DFT results

According to r2SCAN, the (010) orthorhombic Ni$_2$Si$_3$Zr$_2$ surface (space group Cmcm) (no spin) has an electron work function of 4.29 eV.
At the r2SCAN level, the (110) tetragonal GaTa surface (space group P4/mmm) shows an electron work function of 3.94 eV.
At the r2SCAN level, the (010) surface of Lu7Ru2Te2 (space group Imm2) shows an electron work function of 3.79 eV.
At the PBEsol level, the (110) tetragonal ordered Hf$_{0.2}$Zr$_{0.8}$C surface (space group I4/mmm) shows an electron work function of 4.19 eV.
At the r2SCAN level, the (11$\bar{2}$2) hexagonal CSb$_3$Th$_5$ surface (space group P6$_3$/mcm) shows an electron work function of 3.09 eV.
According to r2SCAN, the (12-35) surface of Ti2TaMo2 (space group R-3m) has an electron work function of 3.74 eV.
At the r2SCAN level, the (103) orthorhombic N$_3$ScTi$_2$ surface (space group Immm) shows an electron work function of 2.46 eV.
At the r2SCAN+rVV10 level, the (10$\bar{1}$1) rhombohedral Ag$_4$Se$_8$Sn$_3$ surface (space group R$\bar{3}$m) shows an electron work function of 4.86 eV.
At the r2SCAN level, the (0001) rhombohedral Li$_2$Mg$_3$ surface (space group R$\bar{3}$m) shows an electron work function of 2.90 eV.
At the r2SCAN level, the (111) orthorhombic In$_3$La$_2$Sn$_3$ surface (space group Pmmm) shows an electron work function of 3.61 eV.
According to r2SCAN+rVV10, the (3$\bar{2}$$\bar{1}$2) rhombohedral Pd$_4$Th$_3$ surface (space group R$\bar{3}$) has an electron work function of 3.45 eV.
At the r2SCAN+rVV10 level, the (010) orthorhombic AuCs$_4$ surface (space group Cmmm) shows an electron work function of 1.93 eV.